First-principles data

* SiO2 on strained Si0.75Ge0.25(110) lattice-matched in plane to Si, added P atom (bonded to 2 O at 1.61 to 1.62 Å and 1 Si at 2.34 Å; 1.5 Å into the amorphous SiO2 from the interface) at a Si dangling bond (backed by two O and one Si) with P in place of the Si (charge 0; 1.5 Å into the amorphous SiO2 from the interface) in a stack: PBEsol ΔSCF on HSE06 geometries (remark: atoms' shifts narrowly missed their lab check; one small model of the interface) core-level P 2p3/2 binding energy (from the valence band maximum of Si0.75Ge0.25, calibrated to one measured line) 131.39 eV